DFT results

A pair of substitutional F and S atoms on the Cu sublattice of Cu in Fm-3m (108-site supercell, 2.91 Å apart, on lattice sites 2.53 Å apart, sharing no host neighbours) was studied in RPBE on rescaled r²SCAN geometries (remark: the same calculation in r2SCAN missed its lab check on indium's pairs in Cu and Ag), where its binding energy E_b (positive values indicate an attractive interaction) equals 0.388 eV.